DFT results

Calculations on a neutral Cs vacancy in CsNa2Bi [Pmmn] (32-atom cell) with r²SCAN yield a calculated largest energy gap near the Fermi level of 0.493 eV and a calculated electronic gap between occupied and empty levels of 0.000 eV. Calculations on a (11-20)-oriented La2RhPtP2 surface [P-6m2] (6.2 Å film) with HSE yield a calculated VBM–CBM gap of 0.00 eV. With HSE, we obtain for a Sn_Se^{0} center in a sheet of Pd5SnSe2 (32-atom cell) (remark: doubtful) a WF of 5.23 eV. Calculations on a (100)-oriented Mg2CdZnSe4 surface [I-42m] (14.8 Å film) with GGA-PBEsol yield an ionization potential of 5.94 eV. Calculations on a (110)-oriented Ti4CuGa5 surface [P4/m] (4.4 Å film) with r²SCAN yield a calculated VBM–CBM gap of 0.00 eV. Calculations on CuIn3 [P21/m] with DFT-LDA yield a density of electronic states g(E) within roughly 0.2 eV on either side of the Fermi level of 0.378 states/eV per atom. With SevenNet-l3i5 (machine-learned potential), we obtain for a C_O center (4-fold site) in tetragonal strontium titanium trioxide [I4/mcm] (1 in 24) a ΔE_sub of 7.58 eV. Calculations on a (001)-oriented monoclinic aluminum orthoniobate surface (12.3 Å film) with GGA-PBEsol yield a surface formation energy of 0.84 J m⁻². Calculations on a (0001)-oriented D019 MoIr3 surface (8.7 Å film) with WC (remark: doubtful: it includes the strain energy of another functional's geometry) yield a surface formation energy of 2.87 J m⁻². Calculations on an As_Te center (site 2 of 4) in Hg2ZnSTe2 [Cm] (8.33% As) with r²SCAN yield a unit-cell parameter a of 14.60 Å, a cell length b of 4.346 Å, a c-axis length of 12.34 Å, an average distance from the impurity site to the 4 nearest atoms of 2.533 Å and a per-atom volume change ΔV/V_0 of -1.625 %. Calculations on Ti4Nb4Rh [I4/mmm] with GGA-PBEsol (remark: without LO-TO splitting) yield a maximum zone-center phonon frequency (no LO-TO splitting) of 256 cm-1. Calculations on a Cl_Te center in Pd2AgTe4 [I4_1/amd] (1 in 16) with HSE yield a density of electronic states g(E) within roughly 0.4 eV on either side of the Fermi level of 0.404 states/eV per atom.